First-principles data

PET-OMat-S (machine-learned potential) run on ordered Ga0.5In0.5As [#156], Cd_In center (site 1 of 2), 1 in 8 finished: substitution energy = 0.55 eV
DFT (LDA) run on Cu [Fm-3m], Fe substituting for Cu, 1 in 27 (remark: doubtful: it includes the strain energy of another functional's geometry) finished: substitution energy = 1.03 eV